Calculated properties

crystal; functional; remark; upper-bound log10 k(p→∞) at 200 °C, with k in s⁻¹; upper-bound log10 k(p→∞) at 300 °C, with k in s⁻¹; upper-bound log10 k(p→∞) at 400 °C, with k in s⁻¹
gas-phase reaction CoCl(CO)4 → CoCl(CO)3 + CO; a collision-limit estimate on CCSD(T)//PBE0-D3(BJ); "not checked against measurements; a ground state's spin is unsure; a large T1 diagnostic; at the collision or kT/h limit"; 13.0; 13.1; 13.1
gas-phase reaction Si(NMe2)2(OiPr)2 → Si(NMe2)2(OiPr) + OiPr; a collision-limit estimate on ωB97M(2)//PBE0-D3(BJ); not checked against measurements; -36.9; -26.8; -19.6
gas-phase reaction TiCl3(NMe2) → TiCl3 + NMe2; a collision-limit estimate on ωB97M(2)//PBE0-D3(BJ); not checked against measurements; -15.7; -9.7; -5.4
gas-phase reaction SnMe(OMe)3 → SnMe(OMe)2 + OMe; a collision-limit estimate on PBE0-D3(BJ); not checked against measurements; -13.2; -7.4; -3.4
gas-phase reaction [InBr3]2 → 2 InBr3; a collision-limit estimate on ωB97M(2)//PBE0-D3(BJ); not checked against measurements; 5.9; 8.2; 9.8
gas-phase reaction HfHCl3 → HfHCl2 + Cl; a collision-limit estimate on CCSD(T)//PBE0-D3(BJ); not checked against measurements; -40.2; -30.2; -23.1
the gas-phase reaction YCp2(NEtMe) → YCp2 + NEtMe; a collision-limit estimate on ωB97M(2)//PBE0-D3(BJ); not checked against measurements; -18.2; -11.4; -6.7
gas-phase reaction Ru(MeCp)2 → Ru(MeCp) + MeCp; a collision-limit estimate on ωB97M-V//PBE0-D3(BJ); "not checked against measurements; unsure, as CCSD(T) disagrees"; -41.0; -30.1; -22.3